{"compound": "gallium(III) arsenate", "space_group": "C2/m", "method": "DFT (PBEsol)", "mean electron effective mass [electron masses]": 0.23}